Simulation summary

With r2SCAN molecular dynamics, we obtain for the recoil ejection of F from the surface of p(2×2)-reconstructed Ge(100) slab (initially adsorbate-free, tilted dimers) with F added at a surface density of 15.6 nm⁻² (PKA: outermost F with 1 F–Ge bond to the surface, E_PKA = 6.694 eV, direction: outward normal, cell: 1.28 nm², temperature: 0 K, one trajectory) a sphere-integrated magnetic moment on the F after 6.74 fs of 0.00 μ_B, a sphere-integrated magnetic moment on the F after 14.52 fs of 0.00 μ_B, a sphere-integrated magnetic moment on the F after 23.94 fs of 0.38 μ_B, a sphere-integrated magnetic moment on the F after 35.11 fs of 0.55 μ_B, a sphere-integrated magnetic moment on the F after 47.77 fs of 0.62 μ_B and a sphere-integrated magnetic moment on the F after 63.93 fs of 0.64 μ_B. With LDA, we obtain for Ca-Ti co-doped wurtzite AlN with 16.7% Ca and 16.7% Ti on the cation sites (ε = +3% (biaxial), (0001) film, Al32Ca8Ti8N48 SQS supercell, collective wurtzite-to-wurtzite inversion via the layered-hexagonal geometry) (remark: the same calculation in r2SCAN+rVV10 missed its lab check; real films switch at far lower fields) an intrinsic coercive field for forward switching, from the steepest slope of the energy path of 14.1 MV/cm and a theoretical intrinsic coercivity from the steepest slope of the polarization-reversal path, backward of 12.9 MV/cm. With PBEsol in Quantum ESPRESSO on r2SCAN+rVV10 geometries, we obtain for a short-circuited SrVO3/BaTiO3/SrVO3 (001) capacitor with a tetragonal P4mm film and VO2-terminated electrodes (17-cation-layer film, BaO termination, SrVO3 (cubic perovskite) strained to the film lattice, abrupt monodomain model) (remark: not checked against measurements; carriers spilled into the film in r2SCAN+rVV10, so barriers and fields reflect a pinned band edge, not the interface) an internal electric field along the film normal (positive along the polarization) of -1.7 MV/cm. Calculations on an O interstitial (O_i) in tantalum diboride (TaB2) (P6/mmm, #191) (in equilibrium with H2O and H2 at 1 bar each, compound phases excluded) with PBEsol on rescaled r2SCAN geometries (remark: not checked against measurements; the real crystal is probably full of vacancies, unlike this ideal one) yield a log₁₀ solubility of O (O/host atomic ratio) at 100 °C of -58.4, a log₁₀ solubility of O (O/host atomic ratio) at 400 °C of -33.4 and a log₁₀ solubility of O (O/host atomic ratio) at 800 °C of -21.6. With harmonic transition-state theory on optB88-vdW//rev-vdW-DF2, we obtain for H loss from adsorbed Si2H6 to give SiH3SiH2* and H* on the Ni/Si termination of NiSi(111) after preadsorption of 6.9 Cl atoms nm⁻² (slab cell with a surface area of 1.16 nm²) (remark: the same calculation in rev-vdW-DF2 missed its lab check on clean surfaces' barriers; the layer rearranges into a higher form than its reference, and a lower one may exist; the surface itself rearranges) a log10 of the reverse rate constant in s⁻¹ at 300 °C, per site at unit coverages of 7.4. Calculations on the aqueous cleavage of the Si-Si bond of SiH-Si at a corner of a ten-atom cage cut from silicon and capped with H, as on a (111) face (a cluster model of silicon) by acid hydrolysis with H3O⁺ (with 3 extra water molecules treated explicitly, 1 mol L⁻¹ etchant, direct pathway involving no adduct) with ωB97M-V/C-PCM//B3LYP-D4 (remark: this method missed its lab check; the change with temperature is unreliable; probably too high, as the hydronium must stay beside the bond) yield a common logarithm of the transition-state theory (TST) rate per bond per second in 1 molar etchant at 80 °C of -18.9 and a common logarithm of the transition-state theory (TST) rate per bond per second in 1 molar etchant at 160 °C of -14.8. Calculations on the reaction Ru(EtCp)(dmpd)(g) + 29/3 O3(g) → Ru(s) + 14 CO2(g) + 9 H2(g) + H2O(g) (dmpd: 2,4-dimethylpentadienyl) with CCSD(T) with measured sublimation enthalpies yield an enthalpy change of the reaction at 298 K of -75.49 eV. With HSE06, we obtain for a Fe interstitial (Fe_i) in ferroelectric orthorhombic zirconia (remark: a lower state may be missing; a further charge may be stable; this method missed its lab check) a maximum stable charge state, q_max of 4 e and a lower end of the stable charge-state range of -2 e.